With HSE06-D3(BJ)//r²SCAN+rVV10, we obtain for the reaction O-H* + Ga(NMe2)3 → O-Ga(NMe2)2* + HNMe2 (first ligand exchange) on hydroxylated Al2O3(0001) of the α phase, with 15.3 bridging OH groups per nm² (cell area 1.37 nm²) (remark: not checked against measurements; other bonds change too) a net energy change from isolated reactants to isolated products of -1.09 eV, an energy change on going from infinitely separated reactants to surface-bound products, before any desorb of -1.76 eV and an E_des of the gas-phase product of 0.67 eV.

With RPBE//rev-vdW-DF2, we obtain for the surface reaction CH3CH(CH3)NCHCH3* → CH3CH(CH3)NCCH3* + H* over θ-CuAl2(101) (Al/Cu termination) (remark: not checked against measurements) a reaction energy for separately adsorbed reactants and products of 0.00 eV.

Calculations on the reaction Ni(iPr-dad)2* → Ni(CH3CH(CH3)NCHCHNC(CH3)CH3)(iPr-dad)* + H* on Ni(111) (iPr-dad: 1,4-diisopropyl-1,4-diazabutadiene) with r²SCAN+rVV10//rev-vdW-DF2 (remark: this method puts whole depositions too far uphill; its magnetic state may differ from rev-vdW-DF2's; close to its periodic image, so may depend on the cell's size) yield a reaction energy for separately adsorbed reactants and products of -0.99 eV.

With optB88-vdW//rev-vdW-DF2, we obtain for the reaction AlH(CH3)2* → AlH(CH3)* + CH3* on Al-terminated RuAl(100) precovered with 14.9 Al per nm² (1.07 nm² cell) (remark: this method puts whole depositions too far uphill; the layer is metastable) a reaction energy for separately adsorbed reactants and products of -0.03 eV.

Calculations on AlHF2* → AlHF* + F* on the Al-terminated Ni2Al3(10-11) surface with r²SCAN+rVV10//rev-vdW-DF2 (remark: this method puts whole depositions too far uphill) yield a reaction energy for separately adsorbed reactants and products of 0.27 eV.

With optB88-vdW//rev-vdW-DF2, we obtain for the reaction SiHF3* → SiF3* + H* on Si-terminated ZrSi2(021) (axes c < a < b) (remark: not checked against measurements) a reaction energy for separately adsorbed reactants and products of -1.08 eV.

With r²SCAN+rVV10, we obtain for the reaction C=C + HBr → C(Br)-CH of one molecule with one C=C bond in hydrogenated amorphous carbon (a-C:H, 36 at.% H, C96H54 cell) (at one 1.34 Å bond picked as typical, with the attacked C bonded to 1 H and 2 C, and the double bond's other C to 3 C at angles of 113° and 127° to the bond) (remark: this method missed its lab check on reaction energies; the glass is a bond-switching model) a net reaction energy E_rxn (reference: molecule in vacuum and empty glass matrix, negative values favorable) of 0.51 eV.

Calculations on the elementary step CH3CH2I* → C2H5* + I* on Mo(110) precovered with 2.3 cyclopentadienyl groups per nm² (supercell area of 1.75 nm²) with optB88-vdW//rev-vdW-DF2 (remark: not checked against measurements) yield a reaction energy for separately adsorbed reactants and products of -2.07 eV.

Calculations on SiF + H → HF + Si, all adsorbed, on Si-terminated HfSi(210) (axes b < c < a) with r²SCAN+rVV10//rev-vdW-DF2 (remark: not checked against measurements) yield a reaction energy for separately adsorbed reactants and products of 0.64 eV.

Calculations on Ta(N(CH3)2)5(NH3)(a) → Ta(N(CH3)2)5(NH2)(a) + H(a) on N-terminated epsilon-TaN(10-11) with optB88-vdW//rev-vdW-DF2 (remark: this method puts whole depositions too far uphill) yield a reaction energy for separately adsorbed reactants and products of -2.04 eV.

With rev-vdW-DF2, we obtain for HCOOH* → HCOO* + H* on Ir(111) with 2.5 Me-amd per nm² (1.61 nm² cell, Me-amd: N,N'-dimethylacetamidinate) (remark: not checked against measurements) a reaction energy for separately adsorbed reactants and products of -0.49 eV.

With RPBE//r²SCAN+rVV10, we obtain for the etch step (*O)4Si + HF(g) → (*O)3SiF + *OH (HF breaking the Si-O back bond) on bare α-quartz SiO2(0001), closed by siloxane bridges (1.44 nm² supercell) (remark: not checked against measurements) a reaction energy relative to the separated reactants, at the most favorable site found of -0.86 eV.

With rev-vdW-DF2, we obtain for the reaction CH3CH2CCHCHCHCH* → CH3CH2CCHCCHCH* + H* on Co/Si-terminated CoSi2(110) (remark: not checked against measurements) a reaction energy for separately adsorbed reactants and products of -0.73 eV.

With RPBE//rev-vdW-DF2, we obtain for the reaction Al(CH3)* → Al* + CH3* on Pt(111) (remark: this method puts whole depositions too far uphill) a reaction energy for separately adsorbed reactants and products of 0.92 eV.

Calculations on the step SiH3Cl* → SiH3* + Cl* on EtCp-precovered NiSi(111) (Ni/Si termination, 1.9 EtCp nm⁻²) (supercell area of 1.54 nm²) with rev-vdW-DF2 (remark: not checked against measurements; an adsorbed state may be short-lived) yield a reaction energy for separately adsorbed reactants and products of -1.19 eV.

Calculations on the elementary step SiHCl3(ads) → SiHCl2(ads) + Cl(ads) on CO-precovered (5.7 nm⁻²) δ-Ni2Si(100) with Ni termination, indexed in the b < a < c setting (supercell area of 1.05 nm²) with r²SCAN+rVV10//rev-vdW-DF2 (remark: not checked against measurements; the layer rearranges into a higher form than its reference, and a lower one may exist; it may split as it lands) yield a reaction energy for separately adsorbed reactants and products of -0.79 eV.